Calculated properties

When Pd₁₀CdIn (space group C2/m) is calculated with PET-OMAD-S (machine-learned potential), the arithmetic mean of the Voigt and Reuss shear moduli is 48.54 GPa, the E_Hill is 133.2 GPa, the maximum zone-centre phonon frequency ω_max of the modelled cell is 216.3 cm^-1, the mixing energy relative to Pd₅In and Pd₅Cd in the Cmmm structure is -1.030 meV/atom, the Hill-averaged Poisson ratio is 0.372 and the polycrystalline longitudinal elastic wave velocity v_l is 4.500 km/s.
When Mg5SSe4 (space group Immm) is calculated with B1WC, the calculated E_gap is 2.79 eV.